monoclinic Nb2Zr3CN4 (Cm, no. 8), neutral N-site vacancy (site 1 of 4), 30-atom simulation cell, with respect to the elemental phases; SevenNet-l3i5 (machine-learned potential); formation energy E_f: 2.01 eV